Task: estimate the r2SCAN result for orthorhombic HF (Cmc2_1) (remark: without LO-TO splitting).
Answer: highest optical phonon frequency at Γ 3202 cm^-1